Formula & Space group & Method & Calculated band gap [eV] \\
\hline
magnesium sulphide (MgS) & R3m & r2SCAN & 4.14 \\
LaRhGa3 & Fmm2 & HISS & 0.00 \\